Calculated properties

With rev-vdW-DF2, we obtain for Sb at the Bi position in rhombohedral GeBi$_{2}$Te$_{4}$ (R$\bar{3}$m) (1 in every 8 substituted) an a-axis lattice constant of 4.351 Å, a unit cell dimension c of 41.41 Å, a mean dopant-site bond length (CN = 6) of 3.125 Å and a volume change per atom of -0.546 %.
With r²SCAN, we obtain for the (11-20) surface of gray As (R-3m) (17.1 Å film) (remark: doubtful: it includes the strain energy of another functional's geometry) a surface energy σ of 0.78 J m⁻².